formula; symmetry; system; method; result
In₃NSb₂ (100); I4̄m2, no. 119; 4.2 Å thick; r²SCAN; "mean distance to the nearest neighbour 2.446 Å; distance between the film's outermost nuclei 4.310 Å; shortest distance between two atoms 2.053 Å"
LuWN3; C2/c; -; SevenNet-l3i5 (machine-learned potential); formation energy -1.1 eV per atom